First-principles data

1. the reaction NHNH* → 2 NH* on Ru(0001): optB88-vdW//rev-vdW-DF2 (remark: the same calculation in rev-vdW-DF2 missed its lab check) activation barrier from the adsorbed reactant 0.66 eV, energy of the transition state relative to the gas-phase reactant -1.84 eV
2. elementary step SiH3OH* + * → SiH2OH* + H* on Mo(111): r2SCAN+rVV10//rev-vdW-DF2 (remark: the same calculation in rev-vdW-DF2 missed its lab check; it probably has a faster way to split) activation barrier from the adsorbed reactant 0.02 eV, energy of the transition state relative to the gas-phase reactant -2.06 eV
3. elementary step CHC(C)OH* + * → CHC(C)O* + H* on Rh(211): r2SCAN+rVV10//rev-vdW-DF2 (remark: the same calculation in rev-vdW-DF2 missed its lab check; the slab's lower magnetic state isn't used) activation barrier from the adsorbed reactant 0.84 eV
4. elementary step CHCHCHCHC* + * → CCHCHCHC* + H* on Ir(211): RPBE//rev-vdW-DF2 activation barrier from the adsorbed reactant 0.38 eV